When an In atom (with a share of the trapped electrons; neighbours O at 2.11, 2.16 and 2.34 Å; nearest metal Ga at 2.62 Å; 1.58 Å from the defect) at an O vacancy (charge 0; the missing O was bonded to 1 In, 1 Ga and 1 Zn; nearest metals In at 1.6 Å, Ga at 1.6 Å, Zn at 2.7 Å, Zn at 3.1 Å and Ga at 3.4 Å) in amorphous-phase InGaZnO₄ is calculated with HSE06 on r2SCAN geometries (remark: such values missed their lab check, which had only other elements; a learned potential made the glass; the sign means little, as η is near 1), the C_Q (e²qQ/h) of ¹¹⁵In is 427 MHz and the quadrupolar asymmetry is 0.97.